First-principles data

[r²SCAN] V₂N (P-31m), Mg diffusing by the vacancy mechanism, replacing vanadium, with a vanadium-site vacancy as its partner: Bader charge of Mg (at the transition state) = 1.64 e, magnetic moment of Mg (at the transition state) = 0 μB, relaxation volume (at the transition state) = 2.9 Å³, shortest Mg-N distance (at the transition state) = 2.06 Å
[r²SCAN] IrAl (Pm-3m), Mg diffusing by the vacancy mechanism, replacing iridium, with an iridium-site vacancy as its partner: Bader charge of Mg (at the transition state) = 1.59 e, magnetic moment of Mg (at the transition state) = 0 μB, relaxation volume (at the transition state) = 7.8 Å³, shortest Mg-Al distance (at the transition state) = 2.64 Å, shortest Mg-Ir distance (at the transition state) = 2.78 Å
[r²SCAN] ZrC (Fm-3m), Mg migration by the interstitial mechanism: Bader charge of Mg (in the lowest state) = 1.54 e, magnetic moment of Mg (in the lowest state) = 0 μB, relaxation volume (in the lowest state) = 17.7 Å³, shortest Mg-C distance (in the lowest state) = 2.08 Å, shortest Mg-Zr distance (in the lowest state) = 2.36 Å